r2SCAN with HSE06 band edges run on NbSn2 contact on Si(111) (remark: this method failed its lab check) finished: ΦBn = 0.54 eV, ΦBp = 0.58 eV
r2SCAN+rVV10 with HSE06 band edges run on Sb(0001) on top of Ca-terminated CaTiO3(010) (orthorhombic perovskite structure) finished: ΦBn = 2.37 eV
r2SCAN with HSE06 band edges run on Ti3AlC2 contact on ZnO(0001) (remark: this method failed its lab check) finished: ΦBn = -0.53 eV, ΦBp = 3.03 eV
r2SCAN+rVV10 with HSE06 band edges run on monolayer SnSe supported on Mg(10-10) (remark: this method failed a lab check: a barrier's change between two contacts, against spectra) finished: ΦBn = 0.386 eV, ΦBp = 1.159 eV
r2SCAN with hybrid band edges run on a-Ta0.8Zn0.2O2.2–GaN interface (remark: a learned potential made the glass; this method failed a lab check: barrier for electrons) finished: CBM of the insulator relative to the semiconductor = 1.457 eV
r2SCAN+rVV10 with HSE06 band edges run on monolayer α-In2Se3 (tetrahedral In down) on Pt(111) (remark: this method failed a lab check: a barrier's change between two contacts, against spectra) finished: ΦBn = 0.644 eV, ΦBp = 0.893 eV
r2SCAN+rVV10 with HSE06 band edges run on trigonal PtSe2(0001) on orthorhombic Zn2SnO4(001) [spinel (100)] (remark: this method failed a lab check: a barrier's change between two metals on one substrate) finished: ΦBn = 1.20 eV, ΦBp = 1.61 eV
r2SCAN with HSE06 band edges run on ZrSi2 contact on ZnSe(110) (remark: this method failed a lab check: a barrier's change between two contacts on one III–V crystal; this method failed a lab check: a barrier's change between two nitrides or other such compounds on Si or Ge) finished: ΦBn = 0.75 eV, ΦBp = 1.54 eV
r2SCAN with HSE06 band edges run on Cr3Si on Si(001), with segregated Sb (remark: this method failed its lab check) finished: ΦBn = 0.49 eV, ΦBp = 0.63 eV
r2SCAN+rVV10 with HSE06 band edges run on orthorhombic Cu2SnTe3(010) on cubic ZnS(110) (remark: this method failed a lab check: a barrier's change between two metals on one substrate) finished: ΦBn = 1.49 eV, ΦBp = 1.91 eV
r2SCAN with HSE06 band edges run on PdSn4 on 6H-SiC(000-1) (remark: this method failed its lab check) finished: ΦBn = 2.21 eV, ΦBp = 0.70 eV
r2SCAN with HSE06 band edges run on Ta5As4 on 3C-SiC(001) (remark: this method failed its lab check) finished: ΦBn = 0.29 eV, ΦBp = 1.93 eV